Ag2SnAsSe4 (P1, #1), neutral V_{Ag} (site 1 of 2), 32-atom supercell by PBEsol => near-Fermi-level density of states (DOS, window half-width ≈ 0.4 eV) 0.393 states/eV per atom
SbTeCl (P3m1), neutral Te interstitial, 27-atom cell, from the pure elements by vdW-DF-C09 (remark: doubtful: it includes the strain energy of another functional's geometry) => formation enthalpy 2.06 eV
tetrapotassium cadmium hexachloride (R-3c, #167), neutral V_{Cl}, 44-atom supercell by DD-RSH-CAM => theoretical widest band gap in the vicinity of the Fermi level 3.885 eV, theoretical HOMO-LUMO gap 3.112 eV, net spin magnetic moment per cell 1 Bohr magnetons, highest spin magnetic moment among all atomic sites 0.279 Bohr magnetons
IrZn8 (I4/mmm) by r2SCAN => near-Fermi-level density of states (DOS, window half-width ≈ 0.2 eV) 0.275 states/eV per atom
(100) thallium(I) hexafluoroantimonate surface (C2/m, #12), 11.4 Å thin film by HSE06 => theoretical E_gap 5.25 eV
AuSn (Pnma), (001) surface, 11.1 Å film by HSE06 => E_vac − EF 4.18 eV
Cs2HgF4 (cesium mercury fluoride) (I4/mmm, #139), (001) slab, 21.4 Å thin film by HSE06 => CBM depth below vacuum 2.27 eV
Pb2TaRuO6 (R-3), (11-20) surface, 5.6 Å film by r2SCAN+rVV10 (remark: doubtful: it includes the strain energy of another functional's geometry) => surface energy 1.03 J/m²
(110) intermetallic VCo3Ga2 surface (P4/mmm, #123), 5.7 Å thin film by PBEsol => surface energy 2.15 J/m²
Ru2Ir2Co (R3m) by SOGGA => near-Fermi-level density of states (DOS, window half-width ≈ 0.2 eV) 1.074 states/eV per atom, spin polarization near EF -11.04 %, highest spin magnetic moment among all atomic sites 1.407 Bohr magnetons
FeCo4Sb4 (iron cobalt antimonide) (I4/m, #87) by PBEsol+DMFT => theoretical E_gap 0.00 eV
(10-10) intermetallic Pt7Au2 surface (P-31m, #162), 8.4 Å thin film by TM => near-Fermi-level density of states (DOS, window half-width ≈ 0.2 eV) 1.517 states/eV per atom
Co2AlSi2 (cobalt aluminum silicide) (P-3m1, #164) by BLYP => near-Fermi-level density of states (DOS, window half-width ≈ 0.4 eV) 0.327 states/eV per atom
intermetallic Ca3ZnAl3Sn2 (P-62m, #189) by HSE06 (remark: doubtful: it includes the strain energy of another functional's geometry) => E_f -0.41 eV/atom
intermetallic Rh2Ni5Al7 (P2/m, #10), neutral V_{Al} (site 2 of 4), 28-atom cell, chemical potentials of the pure elements by HSE06 (remark: doubtful: it includes the strain energy of another functional's geometry) => formation enthalpy 2.84 eV
intermetallic LaYAgAl (P4mm, #99), In_{Al}, 1 out of 8 by r2SCAN+SOC => substitution energy -0.35 eV
RbPdF6 (rubidium palladium fluoride) (R-3m, #166) by PBEsol (remark: without LO-TO splitting) => ω_max(Γ) 623 cm-1
intermetallic SrScIn, (100)-oriented film, about 7 Å thick, orientation given in the ordered crystal's axes, with magnesium in place of the outermost indium by r2SCAN => near-Fermi-level density of states (DOS, window half-width ≈ 0.2 eV) 1.248 states/eV per atom
HfPd2Cu (Pmmn) by PET-OMAD-S (machine-learned potential) => E_f -0.64 eV/atom
PbN3Br (Pnma, #62) by PBEsol (remark: without LO-TO splitting) => ω_max(Γ) 2170 cm-1
MnNi5, (10-10) film, about 7 Å thick ({11-20} on the underlying hexagonal axes), with Pd for the outermost Ni by PBEsol => near-Fermi-level density of states (DOS, window half-width ≈ 0.2 eV) 1.421 states/eV per atom, spin polarization near EF -33.30 %, highest spin magnetic moment among all atomic sites 3.376 Bohr magnetons
MgY2AlN (magnesium yttrium aluminum nitride) (P4/mmm, #123), C_{N}, 1 out of 8 by r2SCAN => cell parameter a 4.818 Å, cell length c 4.293 Å, average bond length at the dopant site (6 nearest neighbors) 2.329 Å, volume change per atom 0.824 %
Ru4PdSi5 (ruthenium palladium silicide) (P4/mmm, #123), (110) slab, 8.3 Å thin film by HSE06 => theoretical E_gap 0.00 eV
Cd2ZnSeTe2 (Cm, #8), P_{Se}, 1 out of 6 by HSE06 => theoretical widest band gap in the vicinity of the Fermi level 1.587 eV, theoretical HOMO-LUMO gap 0.000 eV
intermetallic SrZnIn2Sn (I4mm, #107) by r2SCAN+D3(BJ) => E_f -0.41 eV/atom
Sn4GeSi9 (Cm, #8), neutral V_{Sn} (site 1 of 4), 42-atom cell, chemical potentials of the pure elements by r2SCAN => formation enthalpy -0.36 eV
NiCuSn2 (P-3m1), Pb substituting for Sn, 1 in 18 by BEEF-vdW (remark: doubtful: it includes the strain energy of another functional's geometry) => substitution energy 0.59 eV
tin(II) oxide (Pca21, #29), atomically thin sheet, 1-layer slab by r2SCAN+rVV10 => energy of cleavage 0.36 J/m²
AlGeP (P3m1, #156) by r2SCAN => theoretical widest band gap in the vicinity of the Fermi level 0.990 eV, theoretical HOMO-LUMO gap 0.990 eV
intermetallic ScAgGa, (100)-oriented film, film thickness ca. 9 Å, Miller–Bravais indices {11-20} in the hexagonal parent, Mg substitution at the outermost Ag positions by HSE03 => theoretical E_gap 0.00 eV
(11-20) SrLaAsS surface (R3m, #160), 6.5 Å thin film by SCAN+rVV10 => CBM depth below vacuum 2.94 eV
(110) intermetallic CoPt3 surface (Pmmm, #47), 4.4 Å thin film by vdW-DF (remark: doubtful) => near-Fermi-level density of states (DOS, window half-width ≈ 0.2 eV) 1.500 states/eV per atom, spin polarization near EF -40.62 %